PBEsol run on Ti2V2C3 (C2/m), dilute Se solute finished: solution energy of Se on the C site = 1.38 eV, heat of solution of selenium on the carbon sublattice at the solubility limit = 3.60 eV, volume change per Se atom substituting for C = 13.5 Å^3